Computed values

Formula; Symmetry; Case; Method; Remark; Solution energy without ZPE correction [eV]; Heat of solution with zero-point correction [eV]
rhodium aluminide; Pm-3m; S trapped at a vacancy of Al, S coordinated by 8 Rh and 5 Al, vacancy formation energy included, S referenced to S2 gas and removed Al to elemental Al; r2SCAN; not checked against measurements; 3.72; 3.73